Computed values

According to DFT (PBEsol), Co2NiSi6 (space group P-3m1, No. 164) (-0.5% biaxial strain in the (0001) plane) (remark: doubtful) has an energy relative to the unstrained cell of 0.683 meV/atom.